DFT results

With r2SCAN, we obtain for trigonal strontium borophosphate (SrBPO₅) [P3₁21, no. 152] a vibrational free energy (50 K) of 100 meV/atom, a vibrational free energy (100 K) of 99 meV/atom, a vibrational free energy (200 K) of 91 meV/atom, a vibrational free energy (298 K) of 78 meV/atom, a vibrational free energy (600 K) of 8 meV/atom and a vibrational free energy (1000 K) of -135 meV/atom.

Calculations on orthorhombic aluminum oxide (Al₂O₃) [Pna2₁, no. 33] with r2SCAN yield a vibrational free energy (50 K) of 92 meV/atom, a vibrational free energy (100 K) of 92 meV/atom, a vibrational free energy (200 K) of 88 meV/atom, a vibrational free energy (298 K) of 79 meV/atom, a vibrational free energy (600 K) of 22 meV/atom and a vibrational free energy (1000 K) of -107 meV/atom.

Calculations on orthorhombic strontium calcium silicide SrCaSi [Pnma, no. 62] with r2SCAN yield a vibrational free energy (50 K) of 28 meV/atom, a vibrational free energy (100 K) of 23 meV/atom, a vibrational free energy (200 K) of 2 meV/atom, a vibrational free energy (298 K) of -30 meV/atom, a vibrational free energy (600 K) of -171 meV/atom and a vibrational free energy (1000 K) of -419 meV/atom.

Calculations on orthorhombic strontium zinc oxide SrZn₂O₃ [Immm, no. 71] with r2SCAN yield a vibrational free energy (50 K) of 49 meV/atom, a vibrational free energy (100 K) of 47 meV/atom, a vibrational free energy (200 K) of 35 meV/atom, a vibrational free energy (298 K) of 13 meV/atom, a vibrational free energy (600 K) of -92 meV/atom and a vibrational free energy (1000 K) of -288 meV/atom.